{"compound": "InGaZnO4 (amorphous, quench rate = 3 K/ps)", "system": "O atom (bonded to 1 In and 2 Ga; 2.88 Å from the defect) at an O vacancy holding one H (charge -1; as H on metal; the missing O was bonded to 2 In and 1 Ga; nearest metals Ga at 1.7 Å, In at 1.8 Å, In at 2.2 Å, Ga at 3.3 Å and Zn at 3.5 Å)", "method": "DFT-r2SCAN", "remark": "such values missed their lab check; a learned potential made the glass; it may ionize in a larger cell; metals trap two of the electrons, and in HSE06 such forms are almost never as stable as charge +1", "nuclear quadrupole coupling constant C_Q of ¹⁷O [MHz]": 4.50, "quadrupolar asymmetry parameter ηQ": 0.51}